Q: What does HSE06 give for H in an interstitial position in Y4Hf3O12 (P-1, No. 2)?
A: The (+/-) defect level above the top of the valence band is 3.59 eV and the (+/-) defect level below the bottom of the conduction band is 2.52 eV.

Q: What does HSE06 give for a vacancy of Ga next to interstitial Li in zinc-blende GaAs (F-43m) (remark: the atom fills the vacancy)?
A: The μ_spin(q = -2) is 0 μB.

Q: What does r2SCAN with HSE06 band edges give for a missing Cu atom in stannite CuZn2InS4 (under the most favorable growth conditions for the defect)?
A: The energy of defect formation with the Fermi level at the gap centre is 0.19 eV.

Task: estimate the DD-RSH-CAM result for F on S's site in 2H-WS2 (P63/mmc).
Answer: zero-phonon energy for electron capture at a centre of charge +1 0.96 eV, E_rel (e⁻ capture at q = +1) 0.50 eV, average phonon energy for electron capture in charge state +1 25 meV, Huang–Rhys factor S (lower bound, electron capture, q = +1) 19.7, classical barrier for nonradiative electron capture in the +1 charge state 0.10 eV and PL peak position for radiative electron capture by the +1 charge state 0.46 eV